First-principles data

[DFT-r2SCAN] amorphous Nb₂O₅/Bi₂O₃-doped HfO₂ (12.5 mol% Nb₂O₅ and 6.5 mol% Bi₂O₃) (remark: a learned potential made the glass): static dielectric constant = 19.533
[DFT-r2SCAN] amorphous In83Sn17 oxide (remark: a learned potential made the glass): static dielectric constant = 16.417
[DFT-r2SCAN] a-In₀.₆Ga₀.₄O₁.₅ (remark: a learned potential made the glass): static dielectric constant = 16.430
[DFT-r2SCAN] a-ZrO₂-HfO₂-La₂O₃ (36.5 mol% HfO₂ and 17.6 mol% La₂O₃, balance ZrO₂) (remark: a learned potential made the glass): static dielectric constant = 26.349
[DFT-r2SCAN] amorphous La56Hf44 oxide (remark: a learned potential made the glass): static dielectric constant = 22.233
[DFT-r2SCAN] a-Se₄₁Ge₃₅As₂₄ (remark: a learned potential made the glass): static dielectric constant = 14.857
[DFT-r2SCAN] a-HfO₂-Y₂O₃ (25 mol% Y₂O₃, balance HfO₂) (remark: a learned potential made the glass): static dielectric constant = 20.498
[DFT-r2SCAN] amorphous B60H28Si12 at 1.875 g/cm³ (remark: a learned potential made the glass): static dielectric constant = 9.868
[DFT-r2SCAN] a-In₀.₄₂Ga₀.₃₂Sn₀.₂₆O₁.₆₃ (remark: a learned potential made the glass): static dielectric constant = 15.011
[DFT-r2SCAN] a-Al₂O₃-HfO₂-La₂O₃-SrO (35.9 mol% HfO₂, 12.5 mol% La₂O₃ and 7.8 mol% SrO, balance Al₂O₃) (remark: a learned potential made the glass): static dielectric constant = 14.458
[DFT-r2SCAN] amorphous Nb₂O₅-doped Al₂O₃ (11 mol% Nb₂O₅) (remark: a learned potential made the glass): static dielectric constant = 10.177
[DFT-r2SCAN] a-TiO₂-HfO₂ (27 mol% HfO₂, balance TiO₂) (remark: a learned potential made the glass): static dielectric constant = 25.451
[DFT-r2SCAN] a-Se₅₆Sb₂₇Ge₁₇ (remark: a learned potential made the glass): static dielectric constant = 21.515
[DFT-r2SCAN] amorphous Si80Ti20 oxide (remark: a learned potential made the glass): static dielectric constant = 5.179
[DFT-r2SCAN] a-Te₄₂As₃₀Ge₁₅Sb₁₃ (remark: a learned potential made the glass): static dielectric constant = 28.781
[DFT-r2SCAN] amorphous B₂O₃/ZrO₂-doped SiO₂ (11.7 mol% B₂O₃ and 5.6 mol% ZrO₂) (remark: a learned potential made the glass): static dielectric constant = 4.105
[DFT-r2SCAN] a-As₂₉Ge₂₈Te₂₃Se₂₀ (remark: a learned potential made the glass): static dielectric constant = 17.360
[DFT-r2SCAN] amorphous SiO₂/In₂O₃-doped ZnO (17.2 mol% SiO₂ and 7.5 mol% In₂O₃) (remark: a learned potential made the glass): static dielectric constant = 10.913
[DFT-r2SCAN] a-ZnO-In₂O₃-GeO₂ (22.7 mol% In₂O₃ and 14.7 mol% GeO₂, balance ZnO) (remark: a learned potential made the glass): static dielectric constant = 13.140
[DFT-r2SCAN] amorphous P₂O₅-doped SiO₂ (17 mol% P₂O₅) (remark: a learned potential made the glass): static dielectric constant = 4.251
[DFT-r2SCAN] a-HfO₂-SiO₂-Al₂O₃ (20.1 mol% SiO₂ and 5.8 mol% Al₂O₃, balance HfO₂) (remark: a learned potential made the glass): static dielectric constant = 13.138
[DFT-r2SCAN] a-Ga₂O₃-Al₂O₃ (38 mol% Al₂O₃, balance Ga₂O₃) (remark: a learned potential made the glass): static dielectric constant = 10.332
[DFT-r2SCAN] amorphous Si86Al9P5 oxide (remark: a learned potential made the glass): static dielectric constant = 4.007
[DFT-r2SCAN] a-HfO₂-SrO-MgO (18 mol% SrO and 10 mol% MgO, balance HfO₂) (remark: a learned potential made the glass): static dielectric constant = 17.907